| Compound | Space group | Theory | Voigt–Reuss–Hill shear modulus [GPa] | VRH-averaged elastic modulus E [GPa] | C11 [GPa] | C12 [GPa] | C13 [GPa] | C33 [GPa] |
|---|---|---|---|---|---|---|---|---|
| rhombohedral Rb3CuO2 | R-3c, No. 167 | SevenNet-0 (machine-learned potential) | 5.10 | 14.25 | 31.10 | 15.23 | 18.35 | 50.35 |